| Crystal | Space group | Case | Theory | Remark | Result |
|---|---|---|---|---|---|
| rutile TiO2 with 2 Ti replaced by Er and 1 oxygen vacancy in a supercell of 8 formula units | - | single-domain Imm2 phase, lowest-energy configuration sampled, clamped at its stress-free lattice, 0 K, parent rutile axes ordered a ≤ b | r²SCAN+rVV10 with PBEsol's Born charges and ε∞ | this method missed its lab check; undoped rutile TiO2 comes out much too soft | c-axis relative permittivity between −1 and +1 MV/cm 41.3; field-induced polarization at 1 MV/cm along the c axis 3.57 μC/cm2; ESD at 1 MV/cm along c 1.77 J/cm³ |
| Ga(NMe2)3 adsorbed on α-cristobalite SiO2(101) with 4.9 single silanols per nm² | - | coverage 0.61 per nm², intact | HSE06-D3//r²SCAN+rVV10 | the same calculation in r2SCAN+rVV10 missed its lab check; counts from the monomer, though the vapour can be largely dimers; at best metastable, as a reacted form is lower in r2SCAN+rVV10 | adsorption energy E_ads (negative = exothermic) -1.40 eV |
| monoclinic ZrO2 | P21/c | S on O's site, in its lowest form at each charge | HSEsol | not checked against measurements | trace of the relaxation volume tensor for q = +2, E_F at the VBM 4.6 Å3; relaxation volume of the defect with charge +2, electron chemical potential at the CBM 6.8 Å3; strain derivative of the defect formation energy, dE_f/dε, for biaxial tension in the (001) plane, q = +2, E_F at the VBM -179 meV/%; ∂E_form/∂ε for [100] uniaxial loading with free lateral relaxation, tensile strain positive, charge +2, Fermi energy at the VBM 14 meV/% |
| loss of one H atom from adsorbed OCHCHCO to the Co(0001) surface, leaving OCCHCO* and H* | - | - | RPBE//rev-vdW-DF2 | - | intrinsic activation energy of the surface step, from the adsorbed reactant 0.26 eV; E_a,app (from the gas-phase reactant) -0.18 eV |
| gaseous [TaF5]2 | - | name: tantalum pentafluoride dimer | binary-encounter-Bethe (BEB) theory on Hartree-Fock orbitals with an ωB97M-V threshold | not checked against measurements; its ionization threshold is unsure; Hartree-Fock's electronic state may differ from DFT's | maximum total electron-impact ionization cross section 14.9 Å²; electron energy at the ionization cross section maximum 130 eV |
| reaction chain-C6* → 2 CCC* on Al/Sc-terminated Al3Sc(111) | - | chain-C6: a chain of bare carbon atoms | harmonic transition-state theory on optB88-vdW//rev-vdW-DF2 | the same calculation in rev-vdW-DF2 missed its lab check on barriers | log₁₀ of the forward rate constant k_f (s⁻¹) at 200 °C -1.0; log₁₀ of the forward rate constant k_f (s⁻¹) at 300 °C 1.4; log₁₀ of the forward rate constant k_f (s⁻¹) at 400 °C 3.2; 300 °C reverse rate constant per site at unit coverages, log10(k/s⁻¹) -0.9 |
| oxygen interstitial close to the amorphous HfO2/amorphous InGaZn4O7 interface | - | 3.1 Å into the amorphous InGaZn4O7 from interface 1, bonded to 1 Ga + 1 In + 2 Zn at charge 0, bonded to 1 Ga + 1 In + 2 Zn at charge -2 | HSE06 | one site in one model; the glass itself may hold the carrier; includes a wider rearrangement of the stack; this method missed its lab check; includes rebonding | configuration-coordinate difference ΔQ between the 0 and -2 charge states 9.3 amu^½ Å |
| rutile TiO2 with 2 Al for Ti and 1 O vacancy in 8 formula units | - | lowest arrangement found, (101) film strained 50% of the way to the lattice of MoO2, space group P1, the ideal rutile cell's axes | r²SCAN+rVV10 | not checked against measurements; the cell is polar, so this may be a frozen ferroelectric's response; undoped rutile TiO2 comes out much too soft; includes local shifts around the defects | ionic polarization calculated from formal charges 16.1 μC/cm2 |
| thermal ALD of CuAl2 on Al-terminated θ-CuAl2(001) from Cu(hfac)(vtms), then AlH(CH3)2 | - | doses: 10 Pa for 2 s then 100 Pa for 10 s, with 5 s purges, hfac: hexafluoroacetylacetonate, vtms: vinyltrimethylsilane, SiC5H12 | a mean-field microkinetic model on RPBE//rev-vdW-DF2 (worse than guessing on published processes) | this model missed its lab check; the model has no sink for the precursor's carbon, so any that stays limits growth; some by-products' volatility is assumed; saturation is unsure, as dense layers rebuild the surface; the cycles deposit an excess of the co-reactant's metal, with solid C favoured; the co-reactant alone keeps depositing its own metal | net Al GPC at 400 °C 1700 atoms/nm²; net Cu GPC at 400 °C 0.014 atoms/nm² |
| single Ta_Si defect 1.9 Å beneath the Si-terminated NbSi2(10-12) surface | - | - | rev-vdW-DF2 | this method missed its lab check on pure metals | substitutional formation energy E_form (Ta supplied by solid tantalum, Si removed to solid silicon) 1.68 eV; segregation energy ΔE_seg referenced to a like site 4.1 Å beneath the surface (negative values favour this site) -0.13 eV |
| the gas-phase abstraction Ir(MeCp)(chd) + OH → Ir(cyclo[CH2CHCHCHCHCH])(MeCp) + H2O | - | chd: 1,3-cyclohexadiene | ωB97X-D3(BJ) | - | partial atomic charge (Hirshfeld) on Ir in product 1 0.15 e; length of the newly formed O–H bond in the second product 0.96 Å; MBO of the newly formed O–H bond in product 2 1.00; O Hirshfeld charge (product 2) -0.33 e |
| a proton bound to O at the 180° domain wall on (100) in tetragonal PbTiO3 | - | with a and b clamped to SrTiO3, charge +1, defect at (0.5, 0.5, 0) of the non-polar parent's cell, one defect per 65 Å² of wall | LDA on r²SCAN+rVV10 geometries | not checked against measurements; uncorrected for its images' field, which can attract the wall | E_bind (defect–wall, positive when attractive) 0.174 eV; magnitude of the defect energy difference between the two domains 0.002 eV |